{"compound": "Zn3CdSe4", "space_group": "Pmm2, No. 25", "system": "In on the Zn site (In(Zn)) (site 2 of 2), 1 out of 12", "method": "optB88-vdW", "remark": "doubtful: it includes the strain energy of another functional's geometry", "substitution energy [eV]": 1.16}